First-principles data

Calculations on AuTlI4 (space group C2/m) with HSEsol yield a calculated direct band gap of 1.185 eV and a median optical transition energy of 4.150 eV.

Calculations on ordered PtSe₀.₁₂₅S₀.₈₇₅ (space group P1) (uniaxial strain ε = +0.8% along [010]) with PBEsol yield a calculated direct band gap of 0.263 eV.